Crystal  Symmetry  Functional  Remark  Maximum zone-center phonon frequency (no LO-TO splitting) [cm^-1]
ordered Hf0.5Zr0.5O2  P-4m2  PET-OMat-S (machine-learned potential)  without LO-TO splitting  640